First-principles data

Q: What does detailed balance with unit sticking on optB88-vdW//rev-vdW-DF2 give for adsorbed AlH$_2$F on Al/Ru-terminated RuAl(110) (remark: the same calculation in rev-vdW-DF2 missed its lab check on binding energies)?
A: The common logarithm of the desorption rate coefficient k$_{des}$ in s⁻¹ at 200 °C is -21.4, the common logarithm of the desorption rate coefficient k$_{des}$ in s⁻¹ at 300 °C is -14.9 and the common logarithm of the desorption rate coefficient k$_{des}$ in s⁻¹ at 400 °C is -10.3.

Task: estimate the RPBE ΔSCF on r2SCAN+rVV10 geometries result for an O atom (bonded to C; one of 4 alike) of intact adsorbed Mo(CO)6 on bare Cu(100) slab (coverage 0.99 per nm²) (remark: not checked against measurements; at best metastable, as a reacted form is lower).
Answer: O 1s XPS chemical shift (work function of the adsorbate-free surface added) from O bound to C in gas-phase molybdenum hexacarbonyl -2.53 eV

Task: estimate the HSE06 result for a near-interface carbon interstitial in SiO$_2$/4H-SiC(11$\bar{2}$0) (0.7 Å into the 4H-SiC from interface 2, bonded to 1 C + 3 Si at charge +2, bonded to 1 C + 3 Si at charge -2) (remark: one site in one model; includes a wider rearrangement of the stack; the defect moves or rebonds away from this site; not converged with the cell's size; its depth differs with its charge; this method missed its lab check).
Answer: effective Hubbard correlation energy U of the defect at charge +1 0.80 eV and effective Hubbard correlation energy U of the defect at charge 0 1.86 eV

Q: What does HISS give for the v$_\text{N}$–Ti$_\text{Si}$ pair in beta-Si$_3$N$_4$ (on the N site with 3 Si neighbours at a mean 1.74 Å, net spin 0 μB at charge -1 and 1 μB at charge -2, in a metastable form at charge -1) (remark: such values missed their lab check)?
A: The reorganisation energy λ for q = -1, starting at the q = -2 equilibrium geometry is 0.64 eV, the electron–phonon coupling strength (Huang–Rhys factor) in charge state -1, from the geometry of charge state -2 is 8.0, the effective phonon energy at charge -1, -1/-2 configuration coordinate is 67 meV, the reorganisation energy λ for q = -2, starting at the q = -1 equilibrium geometry is 0.63 eV, the electron–phonon coupling strength (Huang–Rhys factor) in charge state -2, from the geometry of charge state -1 is 8.1 and the effective phonon energy at charge -2, -1/-2 configuration coordinate is 64 meV.

Q: What does ωB97X-D3(BJ) give for the protolysis reaction TiCl$_4$(g) + CH$_3$CH(CH$_3$)OH(g) → Ti(CH$_3$CH(CH$_3$)O)Cl$_3$(g) + HCl(g)?
A: The reaction entropy ΔS$_r$ (298 K, 1 bar) is -7.7 J/(mol K).

Q: What does HSE06 give for the v$_\text{O}$–N$_\text{O}$ pair in rutile GeO$_2$ (P4$_2$/mnm) (charge 0, spin 1/2, about C2v symmetry, nucleus: Ge with 1 N at 1.88 Å and 5 O at 1.90 to 1.98 Å, 6.25 Å from the atom with the most spin) (remark: this charge is never the stable one)?
A: The nuclear quadrupole coupling constant C$_Q$ of ⁷³Ge is -15.5 MHz, the η$_Q$ is 0.66, the net spin within the atom's Voronoi cell is 0.025 electrons, the net s-electron spin within the atom's projector augmented-wave sphere is 0.017 electrons, the l = 1 component of the spin population in the atom's PAW sphere is 0.012 electrons and the d-projected spin magnetization within the atom's PAW sphere is 0.002 electrons.

Q: What does rev-vdW-DF2 give for the reaction MoF5* → MoF4* + F* on Mo(110) precovered with 10.7 Si per nm² (1.12 nm² cell) (remark: this method missed its lab check on clean surfaces' barriers; a ligand has nearly left the adsorbed molecule)?
A: The forward barrier E$_a$,fwd, referenced to the adsorbed reactant is 0.03 eV.

Task: estimate the ωB97X-D3(BJ) result for the reactant complex of the gas-phase abstraction Cu(acac)2 + O → Cu(CH3C(O)CHC(CH2)O)(acac) + OH (quartet; acac: acetylacetonate).
Answer: entropy difference ΔS vs. free reactants (298 K, 1 bar) -95.9 J/(mol K), Hirshfeld group charge Q of the atoms originating from the first reactant 0.02 e and net spin population on the first reactant fragment 1.06

Task: estimate the LDA result for CaTiO$_3$ in the perovskite structure with 2 Bi and 2 Sc substituting for Ca and Ti, respectively, per 8 f.u. (one quasi-random cell, stress-free, space group P1, pseudocubic axes a ≤ b ≤ c) (remark: not checked against measurements; the perovskite cell's tilts and polarity may come from its cation order; includes local shifts around the defects).
Answer: average polar displacement of Ti along a 0.036 Å, mean polar displacement Δ_Ti along b 0.010 Å and c component of the average Ti polar displacement 0.016 Å

Q: What does r2SCAN give for an O atom (bonded to 3 Ga; 2.49 Å from the defect) at interstitial H (charge -1; as H on metal; nearest metals Ga at 1.7 Å, In at 2.2 Å, Ga at 2.8 Å, Zn at 2.9 Å and In at 3.0 Å) in a-In–Ga–Zn–O with cation ratio In:Ga:Zn = 2:3:1 (remark: not checked against measurements; a learned potential made the glass; usually not the lowest form at this charge; includes a lasting rearrangement of the glass; without the cell's charged background, about 0.2 eV higher per unit of positive charge; with the core hole its sign may differ)?
A: The initial-state O 1s binding energy relative to the average for oxygen in the defect-free film is 0.19 eV and the initial-state ΔBE(O 1s) vs. the same atom without the defect is -0.37 eV.

Task: estimate the rev-vdW-DF2 result for Al(iPr-amd)Cl adsorbed on Al/Cu-terminated η2-CuAl(001) (axes b < c < a) (iPr-amd: N,N'-diisopropylacetamidinate) (remark: this method missed its lab check).
Answer: ΔE$_{form}$, energy zero set by solid Al and CH$_4$, NH$_3$, HCl and H$_2$ gases 2.60 eV

Q: What does HSE06 give for the N$_\text{i}$–Si$_\text{Al}$ pair in wurtzite AlN (P6$_3$mc) (charge +1, spin 1/2, about Cs symmetry, nucleus: Al with 5 N at 1.85 to 2.20 Å, 2.2 Å from the atom with the most spin, mean of 2 alike) (remark: the isotropic part lacks core polarization)?
A: The ²⁷Al isotropic hyperfine coupling constant is 10.8 MHz and the axial part b of the aluminum-27 hyperfine interaction (A∥ = A$_{iso}$ + 2b) is 2.85 MHz.

Q: What does HSE06-D3(BJ) on r2SCAN+rVV10 geometries give for a bilayer of ZrSSe (S-Zr-Se from the bottom) on ZrSSe (Se-Zr-S from the bottom) in AcB BcA stacking (sites lettered from the bottom, anions in capitals) (remark: not checked against measurements; sensitive to the layer spacing, which this method didn't relax)?
A: The energy relative to AcB CaB stacking is 102.56 meV per unit cell.

Q: What does HSE06 on r2SCAN geometries give for an In atom (bonded to 6 O; to 5 O without the defect; 3.60 Å from the defect) at an O vacancy holding one H (charge +1; as H on metal; the missing O was bonded to 1 In and 2 Ga; nearest metals Ga at 1.9 Å, In at 2.1 Å, Ga at 2.4 Å, Zn at 2.8 Å and In at 3.6 Å) in a-In–Ga–Zn–O with cation ratio In:Ga:Zn = 1:2:1 (remark: such values missed their lab check, which had only other elements; a learned potential made the glass)?
A: The ¹¹⁵In quadrupole coupling C_Q (eQV_zz/h) is 358 MHz.

Q: What does r2SCAN give for the 12 O atoms (those within 4 Å of the defect) at an O vacancy holding one H (charge +1; as H on metal; the missing O was bonded to 5 Zn; nearest metals Zn at 1.9 Å, Zn at 2.3 Å, Zn at 2.3 Å, Zn at 2.4 Å and Zn at 2.7 Å) in amorphous ternary oxide containing gallium and zinc in a mole ratio of 1 to 5 (remark: not checked against measurements; a learned potential made the glass; without the cell's charged background, about 0.2 eV higher per unit of positive charge)?
A: The mean initial-state ΔE$_B$(O 1s) relative to the same atoms with no defect is 0.03 eV.

Q: What does PBEsol on rescaled r2SCAN geometries give for the F-H pair (F off-centre on a vacant Ru site and interstitial H) in Ru (P63/mmc) (96-site supercell, 2.23 Å apart, sharing no host neighbours, F beside 3 Ru, H beside 5 Ru) (remark: not checked against measurements; may include binding to the vacancy beside F; the interaction reaches far, so further shells and periodic images may matter)?
A: The binding energy E$_b$ (positive values indicate an attractive interaction) is 0.465 eV.